When Ag substituting for Cu in CuHg2GaTe4 [I-42m] (1 in 4) is calculated with PET-OMat-S (machine-learned potential), the substitution energy E_sub is -0.05 eV.